Simulation summary

1. AlIn2Sc [#123]: HSE06 (remark: doubtful) avg. Fermi velocity v_F 5.644 10⁵ m/s
2. MgLaAuGa [F-43m]: SCAN avg. Fermi velocity v_F 7.399 10⁵ m/s
3. YLa2Ag [#119]: PBEsol avg. Fermi velocity v_F 2.786 10⁵ m/s, polarization-averaged intraband plasma energy 3.525 eV, basal-plane Drude plasma energy ħω_p 3.648 eV, unscreened plasma frequency along c 3.266 eV, mean ρ_0 × λ over crystal directions 13.34 10⁻¹⁶ Ω m², basal-plane ρλ 12.67 10⁻¹⁶ Ω m²
4. CuCa2 [#139]: TM avg. Fermi velocity v_F 4.239 10⁵ m/s
5. ZnZr [#221]: PBEsol (remark: doubtful) avg. Fermi velocity v_F 2.858 10⁵ m/s, polarization-averaged intraband plasma energy 1.978 eV
6. InAl2 [I4/mmm]: AM05 (remark: doubtful) avg. Fermi velocity v_F 11.68 10⁵ m/s
7. MgPd2Al [Fm-3m]: PBEsol (remark: doubtful) avg. Fermi velocity v_F 9.078 10⁵ m/s
8. NiAs-type scandium monotelluride, +2% uniaxial strain along [1-100], other dimensions held: PBEsol (remark: doubtful) avg. Fermi velocity v_F 3.008 10⁵ m/s